TlInSiF₆ in P3m1 | r2SCAN+rVV10 | mass density: 5.72 g/cm³ | decomposition energy (negative if stable): 7 meV atom⁻¹ | atomization energy per atom: 4.48 eV per atom
Ti3OsIr in P4mm | DFT-PBEsol | mass density: 11.90 g/cm³ | decomposition energy (negative if stable): 11 meV atom⁻¹ | electronic DOS g(EF): 0.35 per eV per atom
Fe₁₁O₁₆ in Cmc2₁ | r2SCAN+U | mass density: 4.97 g/cm³ | decomposition energy (negative if stable): 34 meV atom⁻¹
Ag₅AlS₄ in P2₁ | r2SCAN+rVV10 | mass density: 5.62 g/cm³ | decomposition energy (negative if stable): 28 meV atom⁻¹ | atomization energy per atom: 3.59 eV per atom
CsKP₂ in P2₁2₁2₁ | r2SCAN+rVV10 | mass density: 3.10 g/cm³ | decomposition energy (negative if stable): 22 meV atom⁻¹ | atomization energy per atom: 2.75 eV per atom
ScCoBi₇ in R3m | r2SCAN+rVV10 | mass density: 9.83 g/cm³ | decomposition energy (negative if stable): 178 meV atom⁻¹ | atomization energy per atom: 3.02 eV per atom | electronic DOS g(EF): 0.46 per eV per atom
ZnMo₂O₇ in P1 | DFT-r2SCAN | mass density: 4.76 g/cm³ | decomposition energy (negative if stable): 55 meV atom⁻¹ | atomization energy per atom: 5.22 eV per atom
Ca₄AuSb₃ in P2₁/m | DFT-r2SCAN | mass density: 4.78 g/cm³ | decomposition energy (negative if stable): 58 meV atom⁻¹ | atomization energy per atom: 3.48 eV per atom | electronic DOS g(EF): 0.21 per eV per atom